According to r2SCAN, a neutral In-on-Sb antisite (site 4 of 5) in In5AlAsSb5 (space group Cm) (supercell size: 36 atoms) has a mean outward displacement of first-shell atoms from the defect site of -0.028 angstrom and a maximum atomic displacement in the host lattice of 0.138 angstrom. At the r2SCAN level, a neutral missing Ba atom in barium rhodium germanide (Ba2Rh5Ge4) (space group Fmmm) (supercell size: 33 atoms) shows a mean outward displacement of first-shell atoms from the defect site of -0.048 angstrom and a maximum atomic displacement in the host lattice of 0.514 angstrom. At the HSE06 level, a neutral I-on-Cl antisite in Rb2ThCl2I4 (space group C2/m) (36-atom cell) shows a mean outward displacement of first-shell atoms from the defect site of 0.177 angstrom and a maximum atomic displacement in the host lattice of 0.370 angstrom. At the r2SCAN level, a neutral missing Pd atom in Sr-Pd-Zn-Ga compound SrPd2ZnGa (space group I-4m2) (supercell size: 25 atoms) shows a mean outward displacement of first-shell atoms from the defect site of -0.071 angstrom and a maximum atomic displacement in the host lattice of 0.275 angstrom. According to r2SCAN, a neutral Al-on-In antisite (site 2 of 2) in In2Al3BAs6 (space group Cm) (36-atom cell) has a mean outward displacement of first-shell atoms from the defect site of -0.132 angstrom and a maximum atomic displacement in the host lattice of 0.155 angstrom. At the r2SCAN level, a neutral C-on-S antisite in Hf8C3N3S2 (space group P-3m1) (supercell size: 48 atoms) shows a mean outward displacement of first-shell atoms from the defect site of -0.187 angstrom and a maximum atomic displacement in the host lattice of 0.207 angstrom. At the r²SCAN+D3(BJ) level, a neutral missing Ga atom (site 1 of 3) in In3Ga3Se5Te (space group P3m1) (supercell size: 48 atoms) shows a mean outward displacement of first-shell atoms from the defect site of -0.542 angstrom and a maximum atomic displacement in the host lattice of 1.007 angstrom. At the r2SCAN level, a neutral Pt-on-Mg antisite (site 3 of 3) in Mg-Mn-Pt compound Mg5MnPt6 (space group Immm) (supercell size: 24 atoms) shows a mean outward displacement of first-shell atoms from the defect site of -0.010 angstrom and a maximum atomic displacement in the host lattice of 0.103 angstrom. According to r²SCAN+D3(BJ), a neutral missing S atom (site 2 of 4) in tantalum tin sulfide (TaSn3S8) (space group P2/m) (supercell size: 24 atoms) has a mean outward displacement of first-shell atoms from the defect site of -0.089 angstrom and a maximum atomic displacement in the host lattice of 1.277 angstrom. At the r2SCAN level, a neutral Te-on-Bi antisite in indium bismuth telluride (In4BiTe3) (space group I4/mmm) (supercell size: 32 atoms) shows a mean outward displacement of first-shell atoms from the defect site of 0.021 angstrom and a maximum atomic displacement in the host lattice of 0.070 angstrom. According to r2SCAN, a neutral missing Se atom (site 4 of 4) in magnesium lead selenide (Mg2Pb5Se7) (space group P-1) (supercell size: 28 atoms) has a mean outward displacement of first-shell atoms from the defect site of -0.094 angstrom and a maximum atomic displacement in the host lattice of 0.452 angstrom. According to r2SCAN, a neutral missing Pt atom (site 1 of 3) in platinum nickel germanide (Pt5NiGe4) (space group Amm2) (supercell size: 30 atoms) has a mean outward displacement of first-shell atoms from the defect site of -0.048 angstrom and a maximum atomic displacement in the host lattice of 0.132 angstrom.